Computed values

RuNi3Ge4 (space group Pm, #6)
functional: DFT-r2SCAN
K0: 163 GPa

Pt31WS32 (space group Imm2)
functional: DFT-r2SCAN
density ρ: 10.04 g/cm³
decomposition energy ΔEd (compound minus competing phases): 53 meV per atom
E_coh: 4.86 eV/atom
DOS at EF: 0.00 per eV per atom

TlBe2Hf2(100) surface (space group P4/mbm, #127)
functional: DFT-r2SCAN
workfunction: 3.64 eV

Pd2La2O7 (space group Fd-3m, #227)
functional: DFT-r2SCAN
E_f: -2.03 eV/atom